DFT results

baddeleyite-type HfO2, point defect Va_{O}, charge +2, on the O site with 3 Hf at 2.04 to 2.14 Å, atom: Hf with 6 O at 2.02 to 2.19 Å, 2.3 Å from the defect by r²SCAN → ground-state Bader charge of Hf 2.59 e, Δq_Bader(Hf) relative to the pristine bulk -0.06 e